Simulation summary

formula, space group, case, functional, result, expt.
tetragonal Cs2 Se4 Sn1 Zn1, "I-42m, tetragonal", -, r²SCAN, ΔE_f -1.00 eV/atom, -
TiF4, I4/mmm, -, r²SCAN, crystallographic density D_x 3.36 g/cc; cohesive energy 5.21 eV/atom, "TiF4 (Pnma): density 2.798 g/cm³ (293.7 K), cohesive energy 5.06 eV per atom (heats of formation)"
trigonal C1 Na1 O2 Zr2, "P-3m1, trigonal", -, r²SCAN, ΔE_f -2.25 eV/atom, -
monoclinic As4 Br1 Li1 O6, "C2/m, monoclinic", -, r²SCAN+rVV10, crystallographic density D_x 3.95 g/cc; E_compound − E_competing phases 26 meV per atom; cohesive energy 4.06 eV/atom, -
monoclinic Cr1 P1 Si1, "C2/m, monoclinic", -, r²SCAN, ΔE_f -0.21 eV/atom, -
tetragonal H4 Sc1 Ti1, "P4/mmm, tetragonal", -, r²SCAN, magnetic moment per atom 0.00 μB per atom, -
orthorhombic Au1 Cs2 Cu1 S4, "Amm2, orthorhombic", -, HSE, computed energy band gap 1.68 eV, -
cubic Ir1 Li1 Sb1, "F-43m, cubic", -, GGA-PBEsol, mean atomic volume 18.3 Å3/atom, -
alpha-YbAlB4, -, -, r²SCAN, magnetic moment per atom 0.00 μB per atom, -
TaB, I41/amd, -, r²SCAN, magnetic moment per atom 0.00 μB per atom, -
monoclinic H1 Hg1 O4 S1, "P2_1/c, monoclinic", -, HSE06+D3, computed direct gap E_g^dir 4.75 eV; crystallographic density D_x 4.92 g/cc; E_compound − E_competing phases 0 meV per atom, -
tetragonal In1 K1 Te2, "I4/mcm, tetragonal", -, r²SCAN+rVV10, crystallographic density D_x 5.01 g/cc; E_compound − E_competing phases -98 meV per atom; cohesive energy 3.03 eV/atom, -
orthorhombic Al1 Bi1 H2 Rb2, "Imm2, orthorhombic", "gap: own, wavelength: 589, thickness: 500", r²SCAN, birefringence at 589 nm 0.983, -
trigonal F2 Li3, "P-3m1, trigonal", -, GGA-PBE, magnetic moment per atom 0.00 μB per atom, -
hexagonal Al1 Ga1 O4 Si1, "P6_3, hexagonal", -, r²SCAN+rVV10, computed energy band gap 4.07 eV, -
orthorhombic Cr1 I1 Se1, "Pmma, orthorhombic", -, r²SCAN, crystallographic density D_x 5.40 g/cc; E_compound − E_competing phases 115 meV per atom; cohesive energy 3.07 eV/atom; density of states at the Fermi level 0.04 per eV per atom, -
trigonal Ru7 Sb3 Ti6, "P3m1, trigonal", -, r²SCAN, mean atomic volume 16.4 Å3/atom, -
tetragonal Ba1 Bi1 Sn1 Zn2, "P4/nmm, tetragonal", -, r²SCAN+rVV10, ΔE_f -0.48 eV/atom, -
rhombohedral Cs6 Pb8 Pt1, "R-3, rhombohedral", -, r²SCAN+rVV10, crystallographic density D_x 6.43 g/cc; E_compound − E_competing phases 78 meV per atom; cohesive energy 2.67 eV/atom; density of states at the Fermi level 0.70 per eV per atom, -
monoclinic I2 Nb1 Se2, "C2/m, monoclinic", -, r²SCAN, highest hole effective mass in any crystal direction 6.53 mₑ; VB1–VB2 splitting at the VBM 0.78 eV; minimum CB to CB+1 separation ΔE_min around the CBM 0.51 eV; minimum splitting between the top two valence bands near the VBM 0.59 eV; electron effective mass averaged in the layer plane from r2SCAN 1.12 mₑ, -
zircon-type lutetium arsenate, -, -, HSE, computed energy band gap 6.03 eV, -
double perovskite barium yttrium tantalate, "Fm-3m, cubic", -, the Bethe-Salpeter equation (on r²SCAN's bands), Bethe-Salpeter binding energy E_b of the first singlet exciton 0.704 eV; E(first bright exciton) − E(S_1) 415 meV; total oscillator strength of the lowest bright exciton 2.86 per nm³; energy of the lowest singlet exciton relative to the lowest triplet 118.6 meV, -
CaPt3P, P4/nmm, -, "r²SCAN+rVV10, for the best-conducting or the mean polarisation", lowest plasmon energy (best-conducting or mean polarization) 13.78 eV, -
LiFeP, P4/nmm, -, r²SCAN+rVV10, crystallographic density D_x 3.76 g/cc; E_compound − E_competing phases -12 meV per atom; cohesive energy 3.95 eV/atom; density of states at the Fermi level 0.11 per eV per atom, -